Simulation summary

[LAK] Cs3Y3N2 (space group #189), S_N center, site fraction 1/6: density of electronic states g(E) within roughly 0.4 eV on either side of the Fermi level = 0.893 states/eV per atom
[r²SCAN] ScZnInO4 (11-20) (space group #160), 8.5-Å-thick slab: conduction band minimum below the vacuum level = 3.17 eV
[LDA] ScGaO3 (100) (space group #12), 6.3-Å-thick slab: conduction band minimum below the vacuum level = 3.46 eV
[BLYP] RuIr (space group P-6m2), (11-20) surface, 4.1 Å film: density of electronic states g(E) within roughly 0.2 eV on either side of the Fermi level = 1.797 states/eV per atom
[GGA-PBEsol] Mn2CoNi (space group #123): unit-cell edge length a = 2.856 angstrom, cell length c = 5.652 angstrom, ρ = 8.195 g/cm^3, mean NN distance = 2.458 angstrom, smallest interatomic separation = 2.451 angstrom
[GGA-PBEsol] In2GaAlO6 (space group #187), Cd_In center, site fraction 1/6: energy of substitution = 3.10 eV
[PET-MAD-S 1.6 (machine-learned potential)] rock-salt TaC (space group Fm-3m), (001) surface, 9.0 Å film: surface energy per unit area = 1.45 J/m^2 [lab value: TaC (phase not stated): mean surface energy = 1.29 J/m² (1373 K)]
[GGA-PBE] Ti3Mo3Al2C4 (space group #156), neutral V_Ti center (site 2 of 3), supercell size: 48 atoms: average nearest-neighbor outward relaxation at the defect site = -0.006 angstrom, maximum displacement of a host atom from its unrelaxed position = 0.172 angstrom
[GGA-PBEsol] InVC2 (space group #160), P_C center (next to 1 In and 3 V), 25% P-doped: unit-cell edge length a = 3.526 angstrom, cell length c = 17.26 angstrom, mean dopant-site bond length (CN = 4) = 2.383 angstrom, relative change in mean atomic volume = 13.57 %
[GGA-PBE] Cd3HgSe2S2 (space group #6): E_f = -0.53 eV per atom
[GGA-PBE] Fe, (111)-cut slab, thickness of about 10 Å, with substitution of the outermost Fe by Ru: net magnetic moment μ = 0.91 μ_B/atom
[GGA-PBEsol] Al3GaO6 (space group R3), neutral Al vacancy (site 1 of 3), 40-atom cell: average nearest-neighbor outward relaxation at the defect site = 0.166 angstrom, maximum displacement of a host atom from its unrelaxed position = 0.310 angstrom